Q: What does r²SCAN+rVV10 give for Al<sub>2</sub>O<sub>3</sub>-doped ZrO<sub>2</sub> glass (19 mol% Al<sub>2</sub>O<sub>3</sub>) (remark: a learned potential made the glass)?
A: The mean Born charge (Al) is 3.02 e, the mean Born charge (O) is -2.37 e and the mean Born charge (Zr) is 5.01 e.

Q: What does r²SCAN+rVV10 give for Ge<sub>0.22</sub>Te<sub>0.78</sub>O<sub>2</sub> glass (remark: a learned potential made the glass)?
A: The mean Born charge (Ge) is 3.85 e, the mean Born charge (O) is -2.08 e and the mean Born charge (Te) is 4.25 e.

Q: What does r²SCAN+rVV10 give for SiO<sub>2</sub>-Al<sub>2</sub>O<sub>3</sub>-SrO-Li<sub>2</sub>O glass (13.7 mol% SrO, 8.6 mol% Al<sub>2</sub>O<sub>3</sub> and 5.7 mol% Li<sub>2</sub>O, balance SiO<sub>2</sub>) (remark: a learned potential made the glass)?
A: The mean Born charge (Al) is 2.65 e, the mean Born charge (Li) is 1.05 e, the mean Born charge (O) is -1.66 e, the mean Born charge (Si) is 3.10 e and the mean Born charge (Sr) is 2.41 e.

Q: What does r²SCAN+rVV10 give for amorphous Al73Si16Ti11 oxide (remark: a learned potential made the glass)?
A: The mean Born charge (Al) is 2.85 e, the mean Born charge (O) is -1.86 e, the mean Born charge (Si) is 3.25 e and the mean Born charge (Ti) is 4.04 e.

Q: What does r²SCAN+rVV10 give for Ta<sub>2</sub>O<sub>5</sub>-TeO<sub>2</sub> glass (26.6 mol% Ta<sub>2</sub>O<sub>5</sub>, balance TeO<sub>2</sub>) (remark: a learned potential made the glass)?
A: The mean Born charge (O) is -2.39 e, the mean Born charge (Ta) is 6.46 e and the mean Born charge (Te) is 4.33 e.

Task: estimate the r²SCAN+rVV10 result for In<sub>2</sub>O<sub>3</sub>-GeO<sub>2</sub>-SnO<sub>2</sub>-WO<sub>3</sub> glass (29 mol% GeO<sub>2</sub>, 19.3 mol% SnO<sub>2</sub> and 13.8 mol% WO<sub>3</sub>, balance In<sub>2</sub>O<sub>3</sub>) (remark: a learned potential made the glass).
Answer: mean Born charge (Ge) 3.54 e, mean Born charge (In) 3.37 e, mean Born charge (O) -2.05 e, mean Born charge (Sn) 3.99 e and mean Born charge (W) 5.69 e

Task: estimate the r²SCAN+rVV10 result for amorphous Hf83Lu17 oxide (remark: a learned potential made the glass).
Answer: mean Born charge (Hf) 4.91 e, mean Born charge (Lu) 3.83 e and mean Born charge (O) -2.47 e

Q: What does r²SCAN+rVV10 give for Si<sub>0.73</sub>Mg<sub>0.27</sub>O<sub>x</sub>N<sub>y</sub> glass (N/(N+O) = 0.73) (remark: a learned potential made the glass)?
A: The mean Born charge (Mg) is 2.12 e, the mean Born charge (N) is -2.36 e, the mean Born charge (O) is -2.02 e and the mean Born charge (Si) is 3.14 e.

Task: estimate the r²SCAN+rVV10 result for amorphous As31Ge22Te47 (remark: a learned potential made the glass).
Answer: mean Born charge (As) 0.23 e, mean Born charge (Ge) 2.00 e and mean Born charge (Te) -1.15 e

Q: What does r²SCAN+rVV10 give for Sb<sub>18</sub>Se<sub>82</sub> glass (remark: a learned potential made the glass)?
A: The mean Born charge (Sb) is 2.83 e and the mean Born charge (Se) is -0.62 e.

Q: What does r²SCAN+rVV10 give for In<sub>0.48</sub>Ga<sub>0.28</sub>Zn<sub>0.24</sub>O<sub>1.38</sub> glass (remark: a learned potential made the glass)?
A: The mean Born charge (Ga) is 2.93 e, the mean Born charge (In) is 3.24 e, the mean Born charge (O) is -2.09 e and the mean Born charge (Zn) is 2.12 e.

Q: What does r²SCAN+rVV10 give for amorphous As30Ge11Te59 (remark: a learned potential made the glass)?
A: The mean Born charge (As) is 0.67 e, the mean Born charge (Ge) is 1.95 e and the mean Born charge (Te) is -0.70 e.

Task: estimate the r²SCAN+rVV10 result for Si<sub>28</sub>Te<sub>72</sub> glass (remark: a learned potential made the glass).
Answer: mean Born charge (Si) 1.80 e and mean Born charge (Te) -0.70 e

Task: estimate the r²SCAN+rVV10 result for amorphous Ge42Se30S28 (remark: a learned potential made the glass).
Answer: mean Born charge (Ge) 2.35 e, mean Born charge (S) -1.83 e and mean Born charge (Se) -1.57 e

Q: What does r²SCAN+rVV10 give for HfO<sub>2</sub>-Al<sub>2</sub>O<sub>3</sub>-La<sub>2</sub>O<sub>3</sub> glass (22.5 mol% Al<sub>2</sub>O<sub>3</sub> and 9.9 mol% La<sub>2</sub>O<sub>3</sub>, balance HfO<sub>2</sub>) (remark: a learned potential made the glass)?
A: The mean Born charge (Al) is 2.91 e, the mean Born charge (Hf) is 4.79 e, the mean Born charge (La) is 4.20 e and the mean Born charge (O) is -2.31 e.

Task: estimate the r²SCAN+rVV10 result for Si<sub>0.65</sub>Ca<sub>0.19</sub>B<sub>0.16</sub>O<sub>x</sub>N<sub>y</sub> glass (N/(N+O) = 0.38) (remark: a learned potential made the glass).
Answer: mean Born charge (B) 1.98 e, mean Born charge (Ca) 2.41 e, mean Born charge (N) -2.14 e, mean Born charge (O) -1.84 e and mean Born charge (Si) 3.18 e